Simulation summary

PBEsol on HSE06 geometries predicts that Cl on C's site next to Ga on Si's site in 4H-SiC (P63mc) (4H polytype, charge +1, spin 1/2, on the hexagonal site of C and the hexagonal site of Si, about Cs symmetry, nucleus: Si with 4 C at 1.88 to 1.90 Å and 1 Si at 2.63 Å, 2.63 Å from the atom with the most spin, mean of 2 alike) (remark: the isotropic part lacks core polarization) has an isotropic hyperfine constant a(²⁹Si) of -30.3 MHz and an axial component b of the ²⁹Si hyperfine tensor (A∥ = a + 2b) of -1.10 MHz.